Computed values

Compound	Symmetry	System	measured	Functional	Remark	top zone-centre optical mode [1/cm]
Ti2Si2O7	C2/m, monoclinic	-	-	DFT (r2SCAN)	doubtful: it relaxed to a cell whose proportions differ from the given one's by over 8%; without LO-TO splitting	1173
TaNbTi	Imma, orthorhombic	-	-	DFT (r2SCAN)	without LO-TO splitting	360
BeMgSn2Sb4	I-42m, tetragonal	-	-	DFT-PBEsol	without LO-TO splitting	475
Ga2Al3As3Sb2	Imm2, orthorhombic	under biaxial strain of +3% in the (001) plane, other dimensions fixed	-	DFT-PBEsol	without LO-TO splitting	337
Be2Mg2SeTe3	R3m, rhombohedral	-	-	PET-OMat-S (machine-learned potential)	without LO-TO splitting	509
Y2CuGe	Amm2, orthorhombic	-	-	hybrid DFT (HSE06)	without LO-TO splitting	196
β-PtO2	Pnnm	-3% uniaxial strain along [001]	unstrained PtO2 (α, P-3m1): highest zone-centre phonon = 560 cm⁻¹ (Eg, highest of Raman-active modes only, Raman scattering)	PET-OMAD-S+D3(BJ) (machine-learned potential)	without LO-TO splitting	706
Pb2MgSnSe4	P2/m, monoclinic	-	-	MACE-MPA-0 (machine-learned potential)	without LO-TO splitting	173
Ta4BN	I-4m2	-	-	SevenNet-l3i5 (machine-learned potential)	without LO-TO splitting	704
LaHBr2	R3m, rhombohedral	-	-	HSE06+D3	without LO-TO splitting	1023
MgPd5	P-62m, hexagonal	same cell size and shape as RuPd5	-	DFT (r2SCAN)	without LO-TO splitting	271
AgTl2AsTe2	I-4m2	-	-	PET-MAD-S 1.6 (machine-learned potential)	without LO-TO splitting	177
Au2ZnGeTe2Se2	P1, triclinic	-	-	PET-MAD-S 1.6 (machine-learned potential)	without LO-TO splitting	256
manganese aluminum germanide (MnAlGe)	I4mm, tetragonal	same cell size and shape as MnAlSi	-	hybrid DFT (HSE06)	without LO-TO splitting	459
SrSnTe2	Cm, monoclinic	-	-	DFT-PBEsol	without LO-TO splitting	143
Ca2LaNbO6	R3	-1% biaxial strain in the (0001) plane	-	DFT-PBEsol	without LO-TO splitting	720
WRuCu2	Cmcm, orthorhombic	-	-	PET-MAD-S 1.6 (machine-learned potential)	without LO-TO splitting	248
In4Co4BiSb3	P-43m, cubic	+2% uniaxial strain parallel to [110]	-	hybrid DFT (HSE06)	without LO-TO splitting	201
KTlCu4Nb2S8	Pm, monoclinic	under biaxial strain of +2% in the (100) plane, other dimensions fixed	-	DFT-PBEsol	without LO-TO splitting	443
HgZn3Se2Te2	P3m1	+3% uniaxial strain along [11-20], other dimensions held	-	DFT (r2SCAN)	without LO-TO splitting	211
Sn4N4At3Br	Fmm2, orthorhombic	-	-	rVV10	without LO-TO splitting	670
SrLiBi	I41md	-	-	DFT-PBEsol	without LO-TO splitting	387
InAlSe3	C2/m, monoclinic	at 1.5 gigapascals	-	SevenNet-l3i5+D3(BJ) (machine-learned potential)	without LO-TO splitting	395
CsTl2I3	P-3m1, trigonal	-	-	PBEsol0	without LO-TO splitting	83
Rb4CdP2	R-3m	-	-	DFT (r2SCAN)	without LO-TO splitting	341
CuAl2-type In2Cu	-	sheared by +1.5% between the [001] and [100] axes	-	DFT (r2SCAN)	without LO-TO splitting	165
TaNi6Sn	P4/mmm	-	-	DFT-PBEsol	without LO-TO splitting	262
calcium metasilicate (CaSiO3)	P2_12_12_1, orthorhombic	-	-	DFT-PBEsol	without LO-TO splitting	1042
MgPd2Ag	P4/mmm, tetragonal	-	-	SevenNet-0 (machine-learned potential)	doubtful: it relaxed to a cell whose proportions differ from the given one's by over 8%; without LO-TO splitting	232
Mg6Pd2Zn	P-3m1, trigonal	-	-	DFT-PBEsol	without LO-TO splitting	309
Al2InGa2As5	Cm	-2.4% biaxial strain in the (010) plane	-	DFT (r2SCAN)	without LO-TO splitting	378
beryllium oxide (BeO)	F-43m, cubic	at 4 gigapascals	BeO (bromellite, P63mc) at ambient pressure: highest zone-centre phonon = 1097 cm⁻¹ (Raman)	DFT (r2SCAN)	without LO-TO splitting	721